Cu2NiSnS4 (Fmm2) by r2SCAN meta-GGA → maximum on-site magnetic moment 1.22 μB, Js 0.00 T, absolute value of the spin polarization at EF 0.00 %, energy change from FM to the most stable non-FM ordering -32 meV per magnetic atom
Ag2InGe (Cmmm) by r2SCAN meta-GGA → volume 20.0 A^3/atom
W2NiCu (P1) by r2SCAN meta-GGA → formation enthalpy 0.03 eV per atom
Na8GeO3N2 (P1) by r2SCAN meta-GGA → bulk elastic modulus 38 GPa